Simulation summary

gaseous In(OH)3⁺, doublet, cation of: trihydroxoindium
functional: ωB97X-D3(BJ)
Hirshfeld charge on the In atom: 1.02 e
least positive Hirshfeld charge on one hydroxo ligand: -0.14 e
most positive Hirshfeld charge on one hydroxo ligand: 0.27 e
Hirshfeld spin population on the In atom: 0.01
lowest Hirshfeld spin population on one hydroxo ligand: 0.00
highest Hirshfeld spin population on one hydroxo ligand: 0.98

gaseous InMe2(OH2)⁺, singlet, cation of: aquadimethylindium
functional: ωB97X-D3(BJ)
Hirshfeld charge on the In atom: 0.82 e
Hirshfeld charge on each methyl ligand: -0.04 e
Hirshfeld charge on the aqua ligand: 0.25 e